First-principles data

| compound | space group | case | theory | result |
|---|---|---|---|---|
| 4H-SiC | P63mc | interstitial Ni, 4H polytype, charge +2, spin 1, about C3v symmetry, nucleus: C with 4 Si at 1.91 to 1.95 Å and 1 Ni at 2.26 Å, 2.26 Å from the atom with the most spin, mean of 3 alike | DD-PBE0 on HSE06 geometries | isotropic ¹³C hyperfine coupling constant 20.8 MHz; dipolar ¹³C hyperfine coupling constant T (A∥ = a_iso + 2T) 5.66 MHz; atomic spin population (Voronoi partitioning) 0.091 electrons |
| C (carbon) | Fd-3m | C interstitial (C_{i}), charge +1, spin 1/2, about D2 symmetry, nucleus: C with 4 C at 1.52 to 1.54 Å, 4.64 Å from the atom with the most spin, mean of 4 alike | HSE06 | isotropic ¹³C hyperfine coupling constant 3.21 MHz; dipolar ¹³C hyperfine coupling constant T (A∥ = a_iso + 2T) 0.47 MHz; atomic spin population (Voronoi partitioning) 0.004 electrons; integrated p spin density inside the atomic PAW sphere 0.002 electrons |